Calculated properties

We ran RPBE//rev-vdW-DF2 on surface-bound MoCl5 on (10-11)-oriented hexagonal MoSi2 with silicon termination (remark: the same calculation in rev-vdW-DF2 missed its lab check on binding energies; the surface itself rearranges) and found that its harmonic free energy of adsorption at 10 Pa and 200 °C is 0.38 eV, its harmonic free energy of adsorption at 10 Pa and 300 °C is 0.68 eV and its harmonic free energy of adsorption at 10 Pa and 400 °C is 0.98 eV.
When a C interstitial in low quartz (silica) (charge +1, spin 1/2, about C1 symmetry, nucleus: C with 1 O at 1.17 Å and 2 Si at 1.97 to 2.00 Å, part of the defect, 1.17 Å from the atom with the most spin) is calculated with DD-PBE0 on HSE06 geometries (remark: a lower, rearranged state exists), the carbon-13 contact hyperfine coupling is -76.3 MHz, the b(¹³C) (where A∥ = a + 2b) is 26.5 MHz and the net unpaired spin inside the atomic Voronoi polyhedron is 0.203 electrons.
When polar o-Hf0.5Zr0.5O2 with 6.25% of the cations replaced by Y and 1.56% of the O sites left vacant as compensation ((111) layer strained biaxially by -3%, random alloy modelled by a single Hf15Zr15Y2O63 SQS, no domain walls, long axis as 1 and polarization direction as 3, fluorite taken as the nonpolar reference) is calculated with r²SCAN+rVV10 (remark: not checked against measurements), the piezoelectric modulus d33,f of a laterally clamped film along the surface normal is -4.92 pm/V.
We ran r²SCAN on r²SCAN+rVV10 geometries on reacted COS (split into CO (on Co) and S (on Co and Si)) on clean Si-Co-Si trilayer-terminated CoSi2(111) (at a coverage of 0.91/nm²) (remark: other products may be lower) and found that its WF after adsorption is 5.39 eV.
When an isolated pair of neutral P and Pb atoms (lowest electronic state found, classical scattering by the repulsive part of the potential, by centre-of-mass energy) is calculated with scalar-relativistic MP2 (remark: not checked against measurements), the transport cross-section σtr at E = 100 eV is 4.35 Å², the transport cross-section σtr at E = 300 eV is 2.69 Å² and the transport cross-section σtr at E = 1000 eV is 1.45 Å².
When the reaction C2H5* → CH3CH* + H* on Mo(321) is calculated with harmonic transition-state theory on RPBE//rev-vdW-DF2, the log10 of the forward rate coefficient in s⁻¹ at 200 °C is 2.8, the log10 of the forward rate coefficient in s⁻¹ at 300 °C is 4.5, the log10 of the forward rate coefficient in s⁻¹ at 400 °C is 5.7 and the lg(k_rev/s⁻¹) at 300 °C, site-normalised, unit coverages is 4.5.
We ran HSE on a vacancy on the Ga sublattice in gallium nitride (GaN) (charge -1, spin 1, about Cs symmetry, nucleus: Ga with 4 N at 1.87 to 2.01 Å, 4.68 Å from the atom with the most spin) (remark: the isotropic part lacks core polarization) and found that its ⁶⁹Ga principal hyperfine coupling constant (smallest in magnitude) is -4.91 MHz, its ⁶⁹Ga A-tensor eigenvalue of intermediate magnitude is -6.07 MHz and its principal value of A(⁶⁹Ga) with the greatest magnitude is -6.45 MHz.
When a Zn atom (bonded to 3 O and 1 H; to 3 O without the defect; 1.73 Å from the defect) at interstitial H (charge -1; as H on metal; nearest metals Zn at 1.6 Å, Zn at 1.7 Å, Zn at 3.2 Å, Zn at 3.2 Å and Zn at 3.2 Å) in a-Ga-Zn-O (cation ratio Ga:Zn = 1:5) is calculated with r²SCAN (remark: such values missed their lab check; a learned potential made the glass; usually not the lowest form at this charge), the electric quadrupole interaction constant C_Q(⁶⁷Zn) is -20.1 MHz and the EFG asymmetry parameter η is 0.75.